[r2SCAN+rVV10] polar Pca2₁ phase of ZrO₂ with 3.12 cat.% Y and 3.12 cat.% Nb, stress-free, one quasi-random Zr30YNbO64 cell: cell volume normalized per cation site = 33.98 Å³, mean anion polar displacement (fluorite reference) = 0.287 Å
[r2SCAN+rVV10] planar-constrained hexagonal h-AlN with 41.7% of the cations replaced by Gd, stress-free, one quasi-random Al28Gd20N48 cell: cell volume normalized per cation site = 26.61 Å³, c/a axial ratio = 1.314
[r2SCAN+rVV10] B3-type AlN with Y at 50% cation-site occupancy, stress-free, one quasi-random Al24Y24N48 cell: cell volume normalized per cation site = 27.54 Å³
[r2SCAN+rVV10] wurtzite AlN alloyed with Mg and Ta at 16.7% and 8.33% of the cation sites, respectively, (0001) film at +1% biaxial strain, one quasi-random Al36Mg8Ta4N48 cell: cell volume normalized per cation site = 22.25 Å³, c/a axial ratio = 1.551, average internal parameter u = 0.3883, mean in-plane stress (tensile positive) = 3.7 GPa
[r2SCAN+rVV10] polar orthorhombic ZrO₂ (space group 29) with a cation-site Si fraction of 6.25%, stress-free, one quasi-random Zr30Si2O64 cell: cell volume normalized per cation site = 33.89 Å³, mean anion polar displacement (fluorite reference) = 0.215 Å
[r2SCAN+rVV10] wurtzite GaN in which Zn replaces 2.08% of the cations and O replaces 2.08% of the anions, stress-free, one quasi-random Ga47ZnN47O cell: cell volume normalized per cation site = 22.64 Å³, c/a axial ratio = 1.629, average internal parameter u = 0.3766
[r2SCAN+rVV10] polar orthorhombic ZrO₂ (space group Pca2_1) with 6.25% of the cations replaced by Al and 3.12% of the anions replaced by F, stress-free, one quasi-random Zr30Al2O62F2 cell, uniform polarization reversal through the tetragonal structure: volume per cation site at the transition state = 33.84 Å³, calculated band gap (at the transition state) = 4.54 eV
[r2SCAN+rVV10] antipolar orthorhombic (Pbca) Hf0.5Zr0.5O2 with Y on 6.25% of the cation sites, Ce on 3.12% of the cation sites and compensating vacancies on 1.56% of the O sites, stress-free, one quasi-random Zr15Hf14Y2CeO63 cell: cell volume normalized per cation site = 33.85 Å³
[r2SCAN+rVV10] Yb-substituted GaN in the rocksalt structure (Yb cation-site fraction 4.17%), stress-free, one quasi-random Ga46Yb2N48 cell: cell volume normalized per cation site = 19.06 Å³
[r2SCAN+rVV10] rock salt Ga0.75Sc0.25N with compensating vacancies on 4.17% of the cation sites and compensating vacancies on 4.17% of the N sites, stress-free, one quasi-random Ga34Sc12N46 cell: cell volume normalized per cation site = 20.19 Å³
[r2SCAN+rVV10] P42/nmc tetragonal ZrO₂ containing 6.25% germanium on the metal sites, clamped to the polar phase's (001) plane at -1% biaxial strain, in its own lowest orientation, one quasi-random Zr30Ge2O64 cell: cell volume normalized per cation site = 33.31 Å³, mean in-plane stress (tensile positive) = -2.4 GPa
[r2SCAN+rVV10] wurtzite AlN containing 4.17 at.% ytterbium relative to total cations, stress-free, one quasi-random Al46Yb2N48 cell, uniform polarization reversal through the layered hexagonal structure (remark: 4f levels left out): volume per cation site at the transition state = 20.06 Å³, c/a ratio at the transition state = 1.296, calculated band gap (at the transition state) = 3.70 eV
[r2SCAN+rVV10] monoclinic (P21/c) Hf0.5Zr0.5O2 with Y on 6.25% of the cation sites and compensating vacancies on 1.56% of the O sites, clamped to the polar phase's (111) plane at 0% biaxial strain, in its own lowest orientation, one quasi-random Hf15Zr15Y2O63 cell (remark: the monoclinic phase is strongly distorted): cell volume normalized per cation site = 35.36 Å³, mean in-plane stress (tensile positive) = 3.6 GPa
[r2SCAN+rVV10] wurtzite AlN alloyed with Mg and Zr at 8.33% and 8.33% of the cation sites, respectively, stress-free, one quasi-random Al40Mg4Zr4N48 cell, lowest unconstrained path found for polarization reversal in 48 formula units: volume per cation site at the transition state = 22.16 Å³, c/a ratio at the transition state = 1.578, calculated band gap (at the transition state) = 2.61 eV
[r2SCAN+rVV10] La-doped ferroelectric orthorhombic ZrO₂ (Pca2_1, 12.5% of cation sites) with charge-compensating vacancies on 3.12% of the O sites and the dopants successively filling adjacent cation planes perpendicular to the a axis, stress-free, Zr28La4O62 cell, uniform polarization reversal with oxygen crossing the cation planes, through Pbcm (remark: a more distorted form of the stress-free polar phase is lower; includes an atom's hop to another site): volume per cation site at the transition state = 34.76 Å³, calculated band gap (at the transition state) = 3.55 eV
[r2SCAN+rVV10] t-phase ZrO₂ (P42/nmc) with 9.38% Cd (cation-site basis) and 4.69% compensating O vacancies (O-site basis), stress-free, one quasi-random Zr29Cd3O61 cell (remark: the tetragonal cell is distorted, and is tetragonal only on average): cell volume normalized per cation site = 33.60 Å³
[r2SCAN+rVV10] polar orthorhombic HfO₂ (space group 29) with a cation-site Ti fraction of 6.25%, (001) film at -2% biaxial strain, one quasi-random Hf30Ti2O64 cell, uniform polarization reversal with oxygen crossing the cation planes, through Pbcm: volume per cation site at the transition state = 31.72 Å³, calculated band gap (at the transition state) = 3.46 eV
[r2SCAN+rVV10] t-Hf₀.₅Zr₀.₅O₂ (space group P42/nmc) co-doped with 12.5% La and 6.25% Ti on cation sites plus 3.12% compensating V_O per O site, stress-free, one quasi-random Hf13Zr13La4Ti2O62 cell (remark: the tetragonal cell is distorted, and is tetragonal only on average): cell volume normalized per cation site = 34.42 Å³
[r2SCAN+rVV10] Zn-doped monoclinic Hf₀.₅Zr₀.₅O₂ (P21/c) with Zn on 3.12% of cation sites and charge-compensating vacancies on 1.56% of O sites, clamped to the polar phase's (001) plane at 0% biaxial strain, in its own lowest orientation, one quasi-random Zr16Hf15ZnO63 cell: cell volume normalized per cation site = 34.39 Å³, mean in-plane stress (tensile positive) = -0.8 GPa
[r2SCAN+rVV10] wurtzite Al0.67Sc0.33N with Ga on 16.7% of the cation sites, (0001) film at +3% biaxial strain, one quasi-random Al24Sc16Ga8N48 cell: cell volume normalized per cation site = 23.80 Å³, c/a axial ratio = 1.439, average internal parameter u = 0.4118, mean in-plane stress (tensile positive) = 7.8 GPa
[r2SCAN+rVV10] polar orthorhombic Hf₀.₅Zr₀.₅O₂ (space group 29) with a cation-site Ce fraction of 6.25%, (111) film at +2% biaxial strain, one quasi-random Hf15Zr15Ce2O64 cell, uniform polarization reversal through the tetragonal structure (remark: the tetragonal structure is distorted): volume per cation site at the transition state = 34.59 Å³, calculated band gap (at the transition state) = 2.46 eV
[r2SCAN+rVV10] Al,Nb co-doped antipolar orthorhombic Pbca ZrO₂ with 12.5% Al and 12.5% Nb on the cation sites, stress-free, one quasi-random Zr24Al4Nb4O64 cell: cell volume normalized per cation site = 32.43 Å³
[r2SCAN+rVV10] polar orthorhombic ZrO₂ (space group 29) with cation-site Ba at 3.12% and compensating O vacancies on 1.56% of the O sublattice, (111) film at +3% biaxial strain, one quasi-random Zr31BaO63 cell: cell volume normalized per cation site = 35.37 Å³, mean anion polar displacement (fluorite reference) = 0.242 Å, mean in-plane stress (tensile positive) = 7.6 GPa
[r2SCAN+rVV10] Ga–Sc co-doped polar o-phase Hf₀.₅Zr₀.₅O₂ (Pca2_1) with Ga on 3.12% and Sc on 3.12% of cation sites, compensated by vacancies on 1.56% of O sites, stress-free, one quasi-random Hf15Zr15GaScO63 cell, uniform polarization reversal through the tetragonal structure: volume per cation site at the transition state = 33.52 Å³, calculated band gap (at the transition state) = 4.09 eV